Calculated properties

When Mn$_2$PoTe in P$\bar{6}$m2 is calculated with r²SCAN+rVV10, the theoretical band gap is 0.7 eV. We ran HSE06 hybrid DFT on Rb2KYBr6 in P2_1/c, no. 14 and found that its theoretical band gap is 5.8 eV. We ran HSE06 hybrid DFT on HgZn(SCN)$_4$ in I$\bar{4}$ and found that its theoretical band gap is 3.6 eV. We ran HSE06 hybrid DFT on potassium pyrocarbonate (K$_2$C$_2$O$_5$) in Pmc2$_1$ and found that its theoretical band gap is 6.8 eV. We ran r²SCAN+rVV10 on TlTbS$_2$ in R$\bar{3}$m (remark: 4f levels left out) and found that its theoretical band gap is 1.8 eV. When UTa$_4$C$_2$N$_3$ in R$\bar{3}$m is calculated with r2SCAN meta-GGA, the theoretical band gap is 0.0 eV. We ran HSE06 hybrid DFT on Ba(OH)2·2H2O in Pm and found that its theoretical band gap is 6.4 eV. We ran HSE06 hybrid DFT on CsKAgSb in Ama2 and found that its theoretical band gap is 1.8 eV.